[r2SCAN+D3(BJ)] As2CdMgO8Sr in R3, rhombohedral (remark: doubtful: the cell and its end members may not have kept one structure): mixing energy relative to SrMg2As2O8 and SrCd2As2O8 in the R-3 structure = 23.27 meV per atom